Be on Al's site next to C on N's site in wurtzite AlN (P63mc) (charge -1, spin 1/2, about C3v symmetry, nucleus: Al with 4 N at 1.89 to 1.90 Å, 4.79 Å from the atom with the most spin, mean of 3 alike) was studied in DD-PBE0 on HSE06 geometries (remark: the isotropic part lacks core polarization), where its isotropic hyperfine parameter a for ²⁷Al equals 7.87 MHz and its ²⁷Al anisotropic hyperfine constant b (A∥ = a + 2b) equals 1.04 MHz.

Ta on Al's site in alpha-Al2O3 (R-3c) (charge -3, spin 1/2, about C1 symmetry, nucleus: Al with 6 O at 1.86 to 2.07 Å, 3.59 Å from the atom with the most spin) was studied in r2SCAN on HSE06 geometries (remark: this charge is never the stable one; the isotropic part lacks core polarization), where its isotropic hyperfine parameter a for ²⁷Al equals 11.9 MHz and its ²⁷Al anisotropic hyperfine constant b (A∥ = a + 2b) equals 0.86 MHz.